{"compound": "K4ZnSb2", "space_group": "R-3m", "method": "DFT (PBEsol)", "remark": "without LO-TO splitting", "highest Γ-point phonon frequency [cm-1]": 282}
{"compound": "Ga₅NP₂As₂", "space_group": "Imm2", "system": "neutral P vacancy (V_P), 30-atom cell, from the pure elements", "method": "DFT (PBEsol)", "ΔEf [eV]": 2.84}
{"compound": "Rh₃Ni", "space_group": "Pm3̄m", "system": "(111) slab, 10.7 Å film", "method": "DFT (LDA)", "remark": "doubtful", "E_vac − EF [eV]": 5.51}
{"compound": "TaVMo₂O₁₁", "space_group": "R3m", "system": "two-dimensional crystal, 1 layer", "method": "SevenNet-0+D3(BJ) (machine-learned potential)", "cleavage energy [J/m²]": 0.46}
{"compound": "BaMg₂Ge₂", "system": "(100) slab, about 9 Å thick, with Al for the outermost Mg", "method": "vdW-DF3-opt2", "electronic density of states near the Fermi level (within about 0.2 eV) [states/eV per atom]": 0.465}
{"compound": "wurtzite-derived zinc silicon nitride", "system": "In atom occupying a Si lattice site (In_Si), 1 in 8", "method": "DFT (r2SCAN)", "total spin magnetic moment of the cell [μB]": 1, "maximum local spin moment [μB]": 0.147}
{"compound": "Y₄Au₃Zn", "space_group": "P4/mmm", "system": "(110) slab, 7.5 Å film", "method": "hybrid DFT (HSE06)", "remark": "doubtful", "electronic density of states near the Fermi level (within about 0.2 eV) [states/eV per atom]": 0.676}
{"compound": "Ga₄B₄P₅TeSb₂", "space_group": "P1", "system": "far pair", "method": "hybrid DFT (HSE06)", "calculated E_LUMO − E_HOMO [eV]": 0.000}